Computed values

Rh8La3Sr (space group R3m, no. 160) was studied in HISS, where its electronic density of states near the Fermi level (within about 0.4 eV) equals 0.443 states/eV per atom.
A neutral V vacancy in HfVAl2 (space group P4/mmm) (32-atom cell, from the pure elements) was studied in SG4, where its E_form equals 1.0 eV.
Within DFT (LDA), Ag2SbS3 (space group Imm2, no. 44) (remark: doubtful: the cell's symmetry or starting geometry may have kept it from a lower structure) is found to have an electronic density of states near the Fermi level (within about 0.2 eV) of 0.263 states/eV per atom.
The (101) surface of Co4PdAl5 (space group P4/mmm) (5.5 Å film) was studied in BEEF-vdW, where its electronic density of states near the Fermi level (within about 0.2 eV) equals 0.627 states/eV per atom, its spin polarisation near the Fermi level equals -25.27 % and its highest spin moment of any atom equals 1.544 μB.
The (010) facet of Sn2Ni3Sb2 (space group Cm, no. 8) (film thickness 6.0 Å) was studied in r2SCAN+rVV10, where its electronic density of states near the Fermi level (within about 0.2 eV) equals 0.568 states/eV per atom.
Within hybrid DFT (HSE06), the (001) facet of InMgCa (space group Pnma, no. 62) (film thickness 13.1 Å) is found to have an electronic density of states near the Fermi level (within about 0.2 eV) of 0.609 states/eV per atom.
Within hybrid DFT (HSE06), MoNbHf4C6 (space group Amm2, no. 38) is found to have a computed band gap E_g of 0.0 eV.
Within optPBE-vdW, Co3ZrSc2 (space group P4/mmm, no. 123) is found to have an average volume per atom of 16 Å3/atom.
Within HSE12, Sr2Pd4GeBi3 (space group P-4m2) is found to have an electronic density of states near the Fermi level (within about 0.4 eV) of 0.383 states/eV per atom.
A neutral sulfur vacancy (V_S) (site 5 of 5) in ordered Hf0.2Ti0.8S2 (space group P-3m1, no. 164) (45-atom supercell) was studied in SOGGA, where its computed HOMO-LUMO energy gap ΔE_HL equals 0.000 eV.
A neutral francium vacancy (V_Fr) in TlNaFr2F6 (space group Fm-3m, no. 225) (40-atom supercell) was studied in r2SCAN+D4 (remark: doubtful: the cell's symmetry or starting geometry may have kept it from a lower structure), where its computed HOMO-LUMO energy gap ΔE_HL equals 0.000 eV.
Within DFT (r2SCAN), Na6S2O9 (space group I4/mmm) is found to have a computed maximum gap around the Fermi energy of 3.671 eV and a computed HOMO-LUMO energy gap ΔE_HL of 3.671 eV.
A neutral Pd-on-Ag antisite (next to 3 Ag, 8 Au and 1 Pd) in PdAu7Ag4 (space group P-1) (24-atom cell) was studied in hybrid DFT (HSE06), where its electronic density of states near the Fermi level (within about 0.4 eV) equals 0.238 states/eV per atom.
The (100) facet of ordered Cd0.4Hg0.4Zn0.2S (space group I-4m2, no. 119) (film thickness 6.1 Å) was studied in hybrid DFT (HSE06), where its computed min. direct gap equals 2.185 eV.
Within HISS, a (100) film of YPd2Ga (about 7 Å thick, with In for the outermost Ga) is found to have a computed band gap E_g of 0.0 eV.
Within DFT-PBEsol, Al3CuNb2 (space group P63/mmc, no. 194) is found to have an average volume per atom of 15 Å3/atom.
Within DFT-PBEsol, the (110) surface of CaPb (space group P4/mmm) (15.1 Å film) is found to have an electronic density of states near the Fermi level (within about 0.2 eV) of 0.537 states/eV per atom.
Iron substituting for cobalt (Fe_Co) (site 1 of 4) in SnCo8Sc3 (space group P3m1, no. 156) (1 out of 24) was studied in DFT (r2SCAN), where its electronic density of states near the Fermi level (within about 0.4 eV) equals 0.853 states/eV per atom, its spin polarisation near the Fermi level equals -56.71 %, its net μ_spin per cell equals 34.69 μB and its highest spin moment of any atom equals 2.768 μB.
Within DFT (r2SCAN), GaAgAuY (space group Imm2, no. 44) is found to have a computed band gap E_g of 0.0 eV.
ScHf2La6 (space group Immm, no. 71) was studied in LAK, where its electronic density of states near the Fermi level (within about 0.4 eV) equals 1.348 states/eV per atom.
The (101) facet of GaPtSi (space group P4/nmm, no. 129) (film thickness 10.1 Å) was studied in HISS (remark: doubtful: it includes the strain energy of another functional's geometry), where its surface energy per unit area equals 1.1 J/m^2.
A neutral Ge vacancy in La2Fe2GeSi (space group P4mm) (24-atom cell) was studied in hybrid DFT (HSE06), where its electronic density of states near the Fermi level (within about 0.4 eV) equals 0.621 states/eV per atom.
Within hybrid DFT (HSE06), copper substituting for silicon (Cu_Si) in chalcopyrite cadmium silicon phosphide (1 out of 10) (remark: doubtful: the run may have ended in a false, metastable or unconverged electronic or spin state) is found to have a substitutional energy of 3.3 eV.
Within DFT-PBEsol, a (100)-oriented film of In2Au2Ca (around 9 Å in thickness, indices relative to the ordered structure's axes, outermost In exchanged for Ge) is found to have a work function φ of 3.9 eV.